Simulation summary

Q: What does transition-state theory on r2SCAN+rVV10 give for the reaction HfCl4 → HfCl3* + Cl* at a full inhibitor layer of butyl(dimethylamino)dimethylsilane (bound by SiMe2(nBu)(NMe2) + H* → SiC6H15* + C2H7N; 2.5 per nm²) on amorphous HfO2 with 6.7 OH per 100 Å² of surface (1.19 nm² cell, gas at 10 Pa) (remark: not checked against measurements; from a constrained structure, not a true saddle; one patch of a glass that a learned potential made; the top may be a constrained point on the way into the layer; the top of the way in, as none of the reaction's own was located; with estimated vibrations)?
A: The Arrhenius activation energy Ea with the adsorbed state as initial state, T = 250 °C is 1.19 eV, the log10 of the attempt frequency for reaction from the adsorbed state in s⁻¹ at 250 °C is 10.9 and the log10 of the reactive uptake coefficient at 250 °C is -13.6.